{"compound": "ZnNi2Sc", "space_group": "P4/mmm", "method": "HSE06", "DOS near EF (about ±0.2 eV) [states/eV per atom]": 0.253, "mean magnitude of the group velocity on the Fermi surface [10⁵ m/s]": 7.253, "arithmetic mean of the Voigt and Reuss shear moduli [GPa]": 50.05, "VRH Young's modulus [GPa]": 132.8, "elastic stiffness coefficient c11 [GPa]": 163.8, "elastic stiffness coefficient c12 [GPa]": 135.1}
{"compound": "PtTlAsO6", "space_group": "P312", "method": "PBEsol", "DOS near EF (about ±0.2 eV) [states/eV per atom]": 0.181}
{"compound": "Mo6NbTi", "space_group": "P4/mmm", "method": "r2SCAN", "DOS near EF (about ±0.2 eV) [states/eV per atom]": 0.580}
{"compound": "Sc5SiTe4", "space_group": "I4/m", "system": "+3% biaxial strain in the (001) plane", "method": "LDA", "DOS near EF (about ±0.2 eV) [states/eV per atom]": 0.646}
{"compound": "Al5W2Ti", "space_group": "P4/mmm", "system": "-0.5% uniaxial strain along [110]", "method": "BEEF-vdW", "DOS near EF (about ±0.2 eV) [states/eV per atom]": 0.610, "strain energy Es [meV atom⁻¹]": 0.291, "stress along the uniaxial loading direction (positive for tension) [GPa]": -1.267}
{"compound": "TiTe", "space_group": "P-6m2", "method": "WC", "DOS near EF (about ±0.2 eV) [states/eV per atom]": 0.349, "mean magnitude of the group velocity on the Fermi surface [10⁵ m/s]": 1.937}
{"compound": "Al4AuCo2", "space_group": "Imm2", "method": "BLYP", "DOS near EF (about ±0.2 eV) [states/eV per atom]": 0.497}
{"compound": "ordered CaMg0.5Hg0.5Bi2", "space_group": "I-4m2", "method": "r2SCAN", "remark": "doubtful: the k-mesh, or the interpolation on it, may be too coarse", "DOS near EF (about ±0.2 eV) [states/eV per atom]": 0.152}
{"compound": "IrMg2Ca", "space_group": "Cmcm", "system": "+0.5% biaxial strain in the (001) plane", "method": "LDA", "DOS near EF (about ±0.2 eV) [states/eV per atom]": 0.402}
{"compound": "CoRuSc4", "space_group": "I422", "system": "at 2 GPa", "method": "AM05", "DOS near EF (about ±0.2 eV) [states/eV per atom]": 1.052}
{"compound": "In3Ir4Fe", "space_group": "P4/mmm", "system": "-2.4% biaxial strain in the (001) plane", "method": "LDA", "DOS near EF (about ±0.2 eV) [states/eV per atom]": 0.666, "spin polarization around the Fermi energy [%]": -14.61, "largest on-site spin moment [Bohr magnetons]": 2.946, "orbital magnetic moment μL of the most magnetic species [Bohr magnetons]": 0.156, "strain energy Es [meV atom⁻¹]": 12.01, "mean in-plane stress (negative in compression) [GPa]": -4.873}
{"compound": "HfPd2Te3Se3", "space_group": "P3m1", "method": "LAK", "DOS near EF (about ±0.2 eV) [states/eV per atom]": 0.298}
{"compound": "SnAgGe2Te4", "space_group": "P2/m", "system": "-0.75% uniaxial strain along [010]", "method": "LDA", "DOS near EF (about ±0.2 eV) [states/eV per atom]": 0.446}
{"compound": "Pt4Cu3Al", "space_group": "I4/mmm", "method": "PBEsol", "DOS near EF (about ±0.2 eV) [states/eV per atom]": 0.392}
{"compound": "PdSn", "space_group": "Pnma", "system": "+1.5% uniaxial strain along [100]", "method": "PBEsol", "DOS near EF (about ±0.2 eV) [states/eV per atom]": 0.241, "strain energy Es [meV atom⁻¹]": 0.917, "stress along the uniaxial loading direction (positive for tension) [GPa]": 1.148}
{"compound": "Tl3Ti2", "space_group": "Fdd2", "system": "+1.2% shear strain between [001] and [010]", "method": "PBEsol", "DOS near EF (about ±0.2 eV) [states/eV per atom]": 0.716, "strain energy Es [meV atom⁻¹]": 0.343, "shearing stress (τ) [GPa]": 0.435}
{"compound": "CuSn2Te3", "space_group": "Immm", "method": "LDA", "DOS near EF (about ±0.2 eV) [states/eV per atom]": 0.404}
{"compound": "L10 MnPd", "space_group": "P4/mmm", "method": "LDA", "remark": "not the ground state; doubtful", "DOS near EF (about ±0.2 eV) [states/eV per atom]": 0.575}
{"compound": "PdNb2Se4", "space_group": "C2/m", "method": "PBEsol", "DOS near EF (about ±0.2 eV) [states/eV per atom]": 0.580, "arithmetic mean of the Voigt and Reuss shear moduli [GPa]": 36.81, "VRH Young's modulus [GPa]": 98.03, "νH": 0.332, "vL (polycrystal) [km s⁻¹]": 4.408, "isotropic aggregate VS [km s⁻¹]": 2.212}
{"compound": "Sc3SiS2", "space_group": "Immm", "system": "+1% biaxial strain in the (001) plane, other dimensions held", "method": "LDA", "DOS near EF (about ±0.2 eV) [states/eV per atom]": 0.324}
{"compound": "BaCu4As2", "space_group": "R-3m", "system": "-1.6% biaxial strain in the (0001) plane", "method": "HSE06", "DOS near EF (about ±0.2 eV) [states/eV per atom]": 0.155}
{"compound": "6R-TaSe2", "system": "+0.5% biaxial strain in the (0001) plane", "method": "r²SCAN+D3(BJ)", "DOS near EF (about ±0.2 eV) [states/eV per atom]": 0.605, "strain energy Es [meV atom⁻¹]": 0.696, "mean in-plane stress (negative in compression) [GPa]": 0.988}
{"compound": "Ga5Co4Rh", "space_group": "P4/mmm", "system": "+1% uniaxial strain along [001]", "method": "BEEF-vdW", "DOS near EF (about ±0.2 eV) [states/eV per atom]": 0.525, "spin polarization around the Fermi energy [%]": 32.20, "largest on-site spin moment [Bohr magnetons]": 0.291}
{"compound": "SnAuCu6", "space_group": "P-6m2", "method": "HISS", "DOS near EF (about ±0.2 eV) [states/eV per atom]": 0.255}
{"compound": "Al4Ga3LiCa2", "space_group": "P-4m2", "system": "on the lattice of Ca2CuGa3Al4", "method": "r²SCAN+rVV10", "DOS near EF (about ±0.2 eV) [states/eV per atom]": 0.213}
{"compound": "Cr2LaSi2", "space_group": "I4/mmm", "system": "+1.6% uniaxial strain along [110], other dimensions held", "method": "r2SCAN", "DOS near EF (about ±0.2 eV) [states/eV per atom]": 0.457, "largest on-site spin moment [Bohr magnetons]": 3.499, "strain energy Es [meV atom⁻¹]": 2.507, "stress along the uniaxial loading direction (positive for tension) [GPa]": 2.675}
{"compound": "SnAlLaCa", "space_group": "Amm2", "method": "LDA", "DOS near EF (about ±0.2 eV) [states/eV per atom]": 0.579, "mean magnitude of the group velocity on the Fermi surface [10⁵ m/s]": 3.052}
{"compound": "RuPtP", "space_group": "F-43m", "system": "-1% biaxial strain in the (110) plane", "method": "LAK", "DOS near EF (about ±0.2 eV) [states/eV per atom]": 0.316, "mean magnitude of the group velocity on the Fermi surface [10⁵ m/s]": 9.149}
{"compound": "NiGd2SrO5", "space_group": "Immm", "system": "on the lattice of BaGd2NiO5", "method": "PBEsol", "DOS near EF (about ±0.2 eV) [states/eV per atom]": 0.291, "spin polarization around the Fermi energy [%]": -62.08, "largest on-site spin moment [Bohr magnetons]": 6.771}
{"compound": "BaIrSiO6", "space_group": "P312", "system": "+4.5% shear strain between [0001] and [11-20]", "method": "v2-sregTM", "DOS near EF (about ±0.2 eV) [states/eV per atom]": 0.345, "spin polarization around the Fermi energy [%]": 42.61, "largest on-site spin moment [Bohr magnetons]": 1.356}
{"compound": "Sn2S3Se", "space_group": "Fmm2", "system": "at 12 GPa", "method": "r2SCAN", "DOS near EF (about ±0.2 eV) [states/eV per atom]": 0.375}
{"compound": "Mn2Ho", "space_group": "Fd-3m", "method": "LDA (VWN)", "DOS near EF (about ±0.2 eV) [states/eV per atom]": 4.117, "spin polarization around the Fermi energy [%]": -76.81}